Computed values

* FrMnBi (space group P4/nmm): PBEsol (remark: without LO-TO splitting) highest Γ-point phonon frequency 169 cm^-1
* Ca2IrAlO6 (space group C2/m): MACE-MPA-0 (machine-learned potential) volume 11.2 Å³ per atom